Calculated properties

r²SCAN predicts that RbSrNb<sub>2</sub>O<sub>6</sub> in P4/mmm has a density of 5.75 g/cm³, a decomposition energy ΔE<sub>d</sub> (compound minus competing phases) of -16 meV/atom, a crystal binding energy relative to isolated atoms of 6.19 eV atom⁻¹ and a DOS(E<sub>F</sub>) of 0.18 per eV per atom.
Meep, on r²SCAN predicts that Sr<sub>6</sub>In<sub>2</sub>N in Fm-3m has a WGP ER (λ = 193 nm) of 1.7 dB and a transmission of the wire grid at 193 nm of 14 %.